BaP2O6 (P21/c) (at 600 K) was studied in r2SCAN, where its median mean free path of heat carriers equals 1.5 nm and its median phonon lifetime (heat-carrying modes) equals 1.1 ps.

Mg3Al2Si3O12 (Ia-3d) (at 300 K) was studied in r2SCAN, where its median mean free path of heat carriers equals 9.5 nm, its median group velocity of heat-carrying phonons equals 4.2 km/s and its median phonon lifetime (heat-carrying modes) equals 2.2 ps.

AgH3C5O3S (P-1, #2) (300 K) was studied in r2SCAN, where its median mean free path of heat carriers equals 17 nm.

Within r2SCAN, the calcium molybdenum nitride CaMoN3 (C2/m, #12) (600 K) is found to have a median mean free path of heat carriers of 9.7 nm, a median group velocity of heat-carrying phonons of 3.4 km/s and a median phonon lifetime (heat-carrying modes) of 2.7 ps.

Within r2SCAN, the lanthanum copper oxide LaCu7O12 (Im-3, #204) (600 K) is found to have a median mean free path of heat carriers of 47 nm, a median group velocity of heat-carrying phonons of 3.6 km/s and a median phonon lifetime (heat-carrying modes) of 9.2 ps.

magnesium cyanamide (MgCN2) (R-3m, #166) (600 K) was studied in r2SCAN, where its median mean free path of heat carriers equals 10 nm and its median phonon lifetime (heat-carrying modes) equals 1.9 ps.

nickel hydrogencyanamide (NiC2N4H2) (Pnnm, #58) (300 K) was studied in r2SCAN, where its median mean free path of heat carriers equals 25 nm and its median phonon lifetime (heat-carrying modes) equals 6.5 ps.

barium tetraphosphate (Ba3P4O13) (P-1, #2) (300 K) was studied in r2SCAN, where its median mean free path of heat carriers equals 3.8 nm and its median phonon lifetime (heat-carrying modes) equals 2.3 ps.

Within r2SCAN+rVV10, the bismuth manganese indium sulfide BiMnIn2S6 (P21/m, #11) (300 K) is found to have a median mean free path of heat carriers of 20 nm, a median group velocity of heat-carrying phonons of 1.6 km/s and a median phonon lifetime (heat-carrying modes) of 11 ps.

Within r2SCAN, Li2C2 (Immm) (at 300 K) is found to have a median mean free path of heat carriers of 11 nm and a median phonon lifetime (heat-carrying modes) of 2.0 ps.

Within r2SCAN, Ba2BN2F (Pnma, #62) (300 K) is found to have a median mean free path of heat carriers of 19 nm and a median phonon lifetime (heat-carrying modes) of 10 ps.

Within r2SCAN+U, LiMn3H6Se8O24 (R-3, #148) (300 K) is found to have a median mean free path of heat carriers of 17 nm and a median phonon lifetime (heat-carrying modes) of 7.2 ps.

Within r2SCAN+U, tavorite-type iron fluorosulfate (C2/c, #15) (600 K) is found to have a median mean free path of heat carriers of 7.4 nm, a median group velocity of heat-carrying phonons of 3.0 km/s and a median phonon lifetime (heat-carrying modes) of 2.2 ps.

manganese(II) hexacyanoruthenate(II) (Mn2Ru(CN)6) (P-31m, #162) (300 K) was studied in r2SCAN, where its median mean free path of heat carriers equals 29 nm, its median group velocity of heat-carrying phonons equals 2.8 km/s and its median phonon lifetime (heat-carrying modes) equals 8.9 ps.

MnBa4Sb3O12 (Im-3m, #229) (600 K) was studied in r2SCAN+U, where its median mean free path of heat carriers equals 8.7 nm, its median group velocity of heat-carrying phonons equals 2.9 km/s and its median phonon lifetime (heat-carrying modes) equals 3.4 ps.

Ca3Ge3Mo2O12 (Ia-3d) (at 300 K) was studied in r2SCAN+U, where its median mean free path of heat carriers equals 43 nm, its median group velocity of heat-carrying phonons equals 3.4 km/s and its median phonon lifetime (heat-carrying modes) equals 11 ps.

wurtzite InN (P63mc) (at 300 K) was studied in r2SCAN, where its median mean free path of heat carriers equals 270 nm, its median group velocity of heat-carrying phonons equals 2.7 km/s and its median phonon lifetime (heat-carrying modes) equals 75 ps.

Within r2SCAN, the silver copper magnesium fluoride AgCuMgF6 (P-31c, #163) (300 K) is found to have a median mean free path of heat carriers of 8.3 nm, a median group velocity of heat-carrying phonons of 1.9 km/s and a median phonon lifetime (heat-carrying modes) of 4.4 ps.

Within r2SCAN, calcium copper titanate (CaCu3Ti4O12) (Im-3, #204) (600 K) is found to have a median mean free path of heat carriers of 4.9 nm and a median phonon lifetime (heat-carrying modes) of 1.6 ps.

calcium gallium germanium garnet (Ca3Ga2Ge3O12) (Ia-3d, #230) (300 K) was studied in r2SCAN, where its median mean free path of heat carriers equals 69 nm, its median group velocity of heat-carrying phonons equals 3.9 km/s and its median phonon lifetime (heat-carrying modes) equals 18 ps.

quadruple perovskite CaCu3Mn4O12 (Im-3) (at 300 K) was studied in r2SCAN+U, where its median mean free path of heat carriers equals 74 nm, its median group velocity of heat-carrying phonons equals 4.3 km/s and its median phonon lifetime (heat-carrying modes) equals 16 ps.

Within r2SCAN+U, the strontium nickel vanadium oxide SrNi2V2O8 (R-3, #148) (300 K) is found to have a median mean free path of heat carriers of 3.0 nm and a median phonon lifetime (heat-carrying modes) of 1.4 ps.

Within r2SCAN, Si (Ia-3) (at 600 K) is found to have a median mean free path of heat carriers of 81 nm, a median group velocity of heat-carrying phonons of 4.2 km/s and a median phonon lifetime (heat-carrying modes) of 19 ps.

Cu2(PO4)(OH) (P21/c) (at 300 K) was studied in r2SCAN, where its median mean free path of heat carriers equals 4.6 nm and its median phonon lifetime (heat-carrying modes) equals 1.8 ps.

Zr(C2O4)(OH)2 (C2/c) (at 300 K) was studied in r2SCAN, where its median mean free path of heat carriers equals 26 nm and its median phonon lifetime (heat-carrying modes) equals 7.4 ps.

silver(II) disulfate (AgS2O7) (P-1, #2) (300 K) was studied in r2SCAN, where its median mean free path of heat carriers equals 7.3 nm, its median group velocity of heat-carrying phonons equals 2.0 km/s and its median phonon lifetime (heat-carrying modes) equals 3.3 ps.

BaZn2(PO4)2 (P21/c) (at 300 K) was studied in r2SCAN, where its median mean free path of heat carriers equals 26 nm and its median phonon lifetime (heat-carrying modes) equals 12 ps.

cesium aluminate (CsAlO2) (Fd-3m, #227) (300 K) was studied in r2SCAN, where its median mean free path of heat carriers equals 3.5 nm.

La2C3N6 (C2/m, #12) (300 K) was studied in r2SCAN, where its median mean free path of heat carriers equals 31 nm, its median group velocity of heat-carrying phonons equals 2.7 km/s and its median phonon lifetime (heat-carrying modes) equals 9.7 ps.

C-type dysprosium oxide (600 K) was studied in r2SCAN, where its median mean free path of heat carriers equals 68 nm, its median group velocity of heat-carrying phonons equals 2.6 km/s and its median phonon lifetime (heat-carrying modes) equals 22 ps.

Within r2SCAN, albite (AlNaSi3O8) (300 K) is found to have a median mean free path of heat carriers of 1.9 nm and a median group velocity of heat-carrying phonons of 2.2 km/s.

GeSi2O6 (C2/c, #15) (600 K) was studied in r2SCAN, where its median mean free path of heat carriers equals 4.1 nm, its median group velocity of heat-carrying phonons equals 3.0 km/s and its median phonon lifetime (heat-carrying modes) equals 1.2 ps.